monoclinic ZrO2 (space group #14), Ir_Zr center, charge +1, spin 1, about C1 symmetry, nucleus: Zr with 7 O at 2.04 to 2.39 Å, 3.37 Å from the atom with the most spin
functional: r2SCAN on HSE06 geometries
remark: hardly checked against measurements for such a metal; the ground state is unsure; the isotropic part is numerically unsure by about 3 MHz; the isotropic part lacks core polarization; in a test radical the isotropic part was over 25% off the all-electron value
isotropic ⁹¹Zr hyperfine coupling a: -8.01 MHz

HfZrO4 (space group Pc), Sr on Hf's site next to Ti on Hf's site, polar orthorhombic phase, Hf and Zr in alternate (001) planes, charge -1, spin 1/2, about C1 symmetry, nucleus: Zr with 7 O at 2.02 to 2.40 Å, 2.1 Å from the atom with the most spin
functional: HSE06
remark: this charge is never the stable one; the isotropic part is numerically unsure by about 3 MHz; the isotropic part lacks core polarization
isotropic ⁹¹Zr hyperfine coupling a: 15.0 MHz